DFT results

monoclinic ZrO2(-111) hydroxylated to 4.5 bridged OH groups/nm², surface Zr atom (bonded to 7 O, and to F of the adsorbate; 1.2 Å below the adsorbate-free surface's top heavy atom) beside intact adsorbed hexafluorobutadiene, coverage 0.75 per nm² | r²SCAN ΔSCF on r²SCAN+rVV10 geometries (remark: its lab check passed, but had no case like this; less sure for a transition metal in a compound) | ΔE_B(Zr 3d5/2) relative to the substrate line: 0.59 eV | initial-state contribution to the Zr 3d5/2 core-level shift relative to the substrate peak: 0.47 eV | Zr 3d5/2 final-state shift vs. the substrate line: 0.12 eV